Computed values

Q: What does PBEsol give for the band of the symmetric Si-O stretch of O bonded to two Si (mixed with the symmetric Si-C stretch of CH3 bonded to Si; motion of the slab's own bonds; one mode per cell) at the reacting site after the step O-H* + SiMe3(NMe2) → O-SiMe3* + HNMe2 on (2×1)-reconstructed Si(100) surface with each dimer capped by one OH and one H and all OH on the same side of the row (A$_{cell}$ = 1.2 nm²) (remark: not checked against measurements; the product may have lower forms; rough, from few k-points)?
A: The infrared band strength per cell, summed over the two in-plane axes is 11 km/mol.

Task: estimate the PBEsol result for the band of the bend of OH bonded to Si (mixed with the motion of the slab's own bonds; the higher in wavenumber of 2 such; 2 modes per cell) at the reacting site before the step O-H* + SiMe3Cl → O-SiMe2Cl* + CH4 on alpha-cristobalite SiO$_2$ (101) surface carrying 4.9 × 10¹⁴ single silanols/cm² (A$_{cell}$ = 1.6 nm²) (remark: not checked against measurements).
Answer: I$_{IR}$ per cell (E ⊥ surface) 27 km/mol